First-principles data

Task: estimate the r²SCAN molecular dynamics result for the recoil ejection of Al(OH) from the surface of rearranged amorphous Al₂O₃ with OH (outward normal recoil of the entire Al(OH) group, E = 17.14 eV (3 Al-O bonds to the substrate, Al depth 1.63 Å from the topmost atom), 1.11 nm² lateral cell, 0 K, 1 trajectory, ejected fragment = kicked atoms + ligands carried along − any that split off) (remark: a learned potential made the glass).
Answer: greatest force pulling the departing fragment back 6.79 eV/Å and rise of the departing fragment at the greatest force 1.36 Å